Calculated properties

Formula, Symmetry, Case, Functional, Result
Zr2ZnN, Cmcm, "(001) surface, 6.6 Å film", HISS, density of states within about 0.2 eV of the Fermi energy 0.345 states/eV per atom
BaAgZn2, R3m, "(11-20) surface, 9.0 Å film", r2SCAN+SOC, density of states within about 0.2 eV of the Fermi energy 0.745 states/eV per atom
hexagonal LaAgPb (11-20), P6_3mc, 9.7 Å thick film, DFT-PBEsol, density of states within about 0.2 eV of the Fermi energy 0.347 states/eV per atom
tetragonal FePt2Ni (1 0 0), I-4m2, 7.4 Å thick film, DFT-r2SCAN, density of states within about 0.2 eV of the Fermi energy 0.851 states/eV per atom; spin polarisation in the vicinity of the Fermi level -52.49 %; largest local spin magnetic moment μ_spin 3.455 μB